{"compound": "ZnAlPS", "space_group": "Pmm2, #25", "method": "r²SCAN", "density ρ [g/cc]": 3.23, "E_coh per atom [eV/atom]": 3.68}
{"compound": "Ca2BiF", "space_group": "P21/c, #14", "method": "r²SCAN", "density ρ [g/cc]": 4.87, "E_compound − E_competing phases [meV/atom]": 14, "E_coh per atom [eV/atom]": 4.08}
{"compound": "Mg3Os2P2", "space_group": "Cmcm, #63", "method": "r²SCAN", "density ρ [g/cc]": 7.57, "E_coh per atom [eV/atom]": 4.34, "D(EF) [per eV per atom]": 0.304}
{"compound": "MgHgTe2", "space_group": "I-42d, #122", "method": "r2SCAN+rVV10", "density ρ [g/cc]": 5.86, "E_compound − E_competing phases [meV/atom]": 15, "E_coh per atom [eV/atom]": 2.47}
{"compound": "LuBi3O6", "space_group": "R-3, #148", "method": "r²SCAN", "density ρ [g/cc]": 8.83, "E_compound − E_competing phases [meV/atom]": 67, "E_coh per atom [eV/atom]": 4.68}
{"compound": "Zr2Pd2Au", "space_group": "I4/mmm, #139", "method": "r²SCAN", "density ρ [g/cc]": 10.72, "E_compound − E_competing phases [meV/atom]": 41, "E_coh per atom [eV/atom]": 5.31, "D(EF) [per eV per atom]": 0.66}
{"compound": "Li2P2S6", "space_group": "P21/c, #14", "method": "r2SCAN+rVV10", "density ρ [g/cc]": 2.18, "E_compound − E_competing phases [meV/atom]": 16, "E_coh per atom [eV/atom]": 3.56}
{"compound": "ScPdGa", "space_group": "Pnma", "method": "r²SCAN", "density ρ [g/cc]": 7.10, "E_compound − E_competing phases [meV/atom]": -45, "E_coh per atom [eV/atom]": 4.55, "D(EF) [per eV per atom]": 0.45}
{"compound": "ScAsO3", "space_group": "Pnma, #62", "method": "r²SCAN", "density ρ [g/cc]": 4.68, "E_compound − E_competing phases [meV/atom]": 80, "E_coh per atom [eV/atom]": 5.57}
{"compound": "Nd3Rh7Sb4", "space_group": "C2/m", "method": "r²SCAN", "density ρ [g/cc]": 9.84, "E_compound − E_competing phases [meV/atom]": 6, "D(EF) [per eV per atom]": 0.65}
{"compound": "Sb2Te2S", "space_group": "R-3m", "method": "r2SCAN+D4", "density ρ [g/cc]": 5.84, "E_compound − E_competing phases [meV/atom]": 3}
{"compound": "PbO", "space_group": "Cmcm, #63", "method": "r2SCAN+rVV10", "density ρ [g/cc]": 9.70, "E_compound − E_competing phases [meV/atom]": 53, "E_coh per atom [eV/atom]": 4.19, "expt.": "PbO (phase not stated): cohesive energy = 662 kJ/mol (heats of formation); PbO (red, tetragonal (litharge), P4/nmm): density = 9.34 g/cm³ (303 K)"}
{"compound": "Sr2AlNbO6", "space_group": "Fm-3m", "method": "r²SCAN", "density ρ [g/cc]": 5.50, "E_compound − E_competing phases [meV/atom]": -47, "E_coh per atom [eV/atom]": 6.36}
{"compound": "MoN", "space_group": "P63/mmc, #194", "method": "r²SCAN", "density ρ [g/cc]": 9.14, "E_coh per atom [eV/atom]": 5.71, "D(EF) [per eV per atom]": 0.34, "expt.": "MoN (phase not stated): density = 9180 kg/m³"}
{"compound": "dolomite-type SrSn(BO3)2", "method": "r²SCAN", "density ρ [g/cc]": 4.51, "E_compound − E_competing phases [meV/atom]": -17, "E_coh per atom [eV/atom]": 6.07}
{"compound": "Ga3SiCN3", "space_group": "Pm, #6", "method": "r²SCAN", "density ρ [g/cc]": 5.48, "E_compound − E_competing phases [meV/atom]": 52, "E_coh per atom [eV/atom]": 4.99}
{"compound": "BeHCl", "space_group": "Cmc21", "method": "rev-vdW-DF2", "density ρ [g/cc]": 1.76, "E_compound − E_competing phases [meV/atom]": 1}
{"compound": "Sc6OsBi2", "space_group": "P-62m, #189", "method": "r²SCAN", "density ρ [g/cc]": 6.95, "E_compound − E_competing phases [meV/atom]": -23, "E_coh per atom [eV/atom]": 4.70, "D(EF) [per eV per atom]": 0.81}
{"compound": "GaAlTe3", "space_group": "Cc, #9", "method": "r²SCAN", "density ρ [g/cc]": 4.90, "E_compound − E_competing phases [meV/atom]": 12, "E_coh per atom [eV/atom]": 3.12}
{"compound": "Mg2CdO3", "space_group": "P-3m1, #164", "method": "r²SCAN", "density ρ [g/cc]": 5.49, "E_compound − E_competing phases [meV/atom]": 53, "E_coh per atom [eV/atom]": 4.52}
{"compound": "TbBiO3", "space_group": "R3c", "method": "HSE", "density ρ [g/cc]": 8.32, "E_compound − E_competing phases [meV/atom]": 72}
{"compound": "SrSn2P2", "space_group": "R-3m, #166", "method": "vdW-DF-cx", "density ρ [g/cc]": 5.03, "E_compound − E_competing phases [meV/atom]": -46, "D(EF) [per eV per atom]": 0.04}
{"compound": "Na2TlCl3", "space_group": "P-3m1, #164", "method": "optB86b-vdW", "density ρ [g/cc]": 3.91, "E_compound − E_competing phases [meV/atom]": 18}
{"compound": "Ca2Si2AsP3", "space_group": "C2, #5", "method": "r²SCAN", "density ρ [g/cc]": 2.84, "E_compound − E_competing phases [meV/atom]": 43, "E_coh per atom [eV/atom]": 4.09}
{"compound": "Li2Cr3SbO8", "space_group": "P63mc, #186", "method": "r2SCAN+U", "density ρ [g/cc]": 4.93, "E_compound − E_competing phases [meV/atom]": -22}
{"compound": "Ba2Sr3CaMg2Si4O16", "space_group": "P3m1, #156", "method": "r²SCAN", "density ρ [g/cc]": 4.56, "E_compound − E_competing phases [meV/atom]": 7, "E_coh per atom [eV/atom]": 6.09}
{"compound": "Sc2GeTe", "space_group": "R-3m, #166", "method": "HSE", "density ρ [g/cc]": 5.17, "E_compound − E_competing phases [meV/atom]": 24}
{"compound": "Y2Zr3Si4", "space_group": "P21/c, #14", "method": "r²SCAN", "density ρ [g/cc]": 5.15, "E_compound − E_competing phases [meV/atom]": -27, "E_coh per atom [eV/atom]": 5.83, "D(EF) [per eV per atom]": 0.61}
{"compound": "NiIr3", "space_group": "I4/mmm, #139", "method": "r²SCAN", "density ρ [g/cc]": 19.65, "E_compound − E_competing phases [meV/atom]": 17, "E_coh per atom [eV/atom]": 6.47, "D(EF) [per eV per atom]": 0.99}
{"compound": "SrO2", "space_group": "Immm, #71", "method": "r²SCAN", "density ρ [g/cc]": 4.35, "E_compound − E_competing phases [meV/atom]": 23, "E_coh per atom [eV/atom]": 4.55, "expt.": "SrO2 (tetragonal, I4/mmm): density = 4.78 g/cm³ (298 K)"}
{"compound": "K2Zn(NH2)4", "space_group": "P-1, #2", "method": "r2SCAN+rVV10", "density ρ [g/cc]": 2.14, "E_compound − E_competing phases [meV/atom]": -18, "E_coh per atom [eV/atom]": 3.20, "expt.": "density = 1.98 g/cm³ (single crystal, measured density)"}
{"compound": "La2Cd6Sn3", "space_group": "P-62m, #189", "method": "r²SCAN", "density ρ [g/cc]": 7.60, "E_compound − E_competing phases [meV/atom]": 21, "E_coh per atom [eV/atom]": 2.59, "D(EF) [per eV per atom]": 0.14}